Computed values

| formula | case | method | remark | C_Q(¹⁷O) [MHz] |
|---|---|---|---|---|
| amorphous InGaZnO4 (cooled at 3 K/ps) | O atom (bonded to 1 In, 1 Ga and 1 Zn; 3.80 Å from the defect) at an O vacancy holding two H (charge 0; as two H on metals; the missing O was bonded to 2 In and 1 Zn; nearest metals In at 2.0 Å, In at 2.1 Å, Zn at 2.2 Å, Ga at 2.9 Å and Zn at 3.3 Å) | LAK on r²SCAN geometries | such values missed their lab check; a learned potential made the glass | 4.19 |